| compound | space group | system | functional | result |
|---|---|---|---|---|
| monoclinic Y8ON | C2 | (010) in-plane biaxial strain of +1.5% | r²SCAN | longest N bond length in the first coordination shell 2.197 Å; out-of-plane strain normal to (010) -1.696 % |
| triclinic N | P-1 | at 3 gigapascals | rev-vdW-DF2 | longest N bond length in the first coordination shell 1.108 Å; volumetric change -28.32 % |
| Zr4N3 | Cmmm | +2.4% biaxial strain in the (001) plane | r²SCAN | longest N bond length in the first coordination shell 2.348 Å; out-of-plane strain normal to (001) -1.566 % |
| triclinic C8H10ClN3O | P-1 | at 1 gigapascals | r²SCAN+D3(BJ) | longest N bond length in the first coordination shell 1.346 Å; volumetric change -6.017 % |
| orthorhombic InB3N4 | Amm2 | (010) in-plane biaxial strain of +1.5% | HSE06 | longest N bond length in the first coordination shell 1.506 Å; out-of-plane strain normal to (010) -1.435 % |
| triclinic Ga3In3N3PAs2 | P1 | at 4.5 gigapascals | r²SCAN | longest N bond length in the first coordination shell 2.352 Å; volumetric change -4.451 % |
| triclinic C6H5ClN2 | P-1 | - | r²SCAN+D3(BJ) | longest N bond length in the first coordination shell 1.154 Å |
| triclinic C4N5S3 | P-1 | - | r²SCAN+D3(BJ) | longest N bond length in the first coordination shell 1.627 Å |
| monoclinic C34H28N4 | C2/m | at 1.5 gigapascals | r²SCAN+D3(BJ) | longest N bond length in the first coordination shell 1.154 Å |
| monoclinic C28H16N2 | C2/c | - | rVV10 | longest N bond length in the first coordination shell 1.348 Å |
| C2H2BClF3N | P-1 | at 0.5 GPa | r²SCAN+D3(BJ) | longest N bond length in the first coordination shell 1.142 Å; volumetric change -3.348 % |
| orthorhombic ZrYNO2 | I212121 | at 8 gigapascals | HSE06 | longest N bond length in the first coordination shell 2.296 Å; volumetric change -3.933 % |
| triclinic CH3F2NOS | P-1 | - | HSE06+D3 | longest N bond length in the first coordination shell 1.455 Å |
| ZrNbVN3 | Imm2 | -2.4% biaxial strain in the (001) plane | PBEsol | longest N bond length in the first coordination shell 2.277 Å; out-of-plane strain normal to (001) 2.396 % |
| SrCaN4 | C2 | at 6 GPa | r²SCAN | longest N bond length in the first coordination shell 1.234 Å; volumetric change -6.848 % |
| monoclinic C4H3BrN2 | P21/c | at 6 gigapascals | r²SCAN+D3(BJ) | longest N bond length in the first coordination shell 1.331 Å; volumetric change -20.65 % |